According to DFT-r2SCAN, CaFeB2 (Pnma, orthorhombic) has a total magnetic moment per atom of 0.00 μ_B/atom.
According to BEEF-vdW, on RPBE's structures, the (111) surface plane of Ti2CuAuSi2 (P-4m2, tetragonal) has a ΔE_ads of H* (DFT, BEEF-vdW) of -0.15 eV.
At the r2SCAN+rVV10 level, the (11-2) surface plane of Y2C3Te (C2/m, monoclinic) shows an E_vac − E_VBM of 4.54 eV.
According to the study of a defect (r2SCAN, against HSE06's band edges, with one trapped carrier's self-interaction removed), H in an interstitial position (H(i)) in zinc-blende boron phosphide (F-43m, cubic) has a defect formation energy E_f (EF at midgap, most favorable chemical potentials) of 3.32 eV.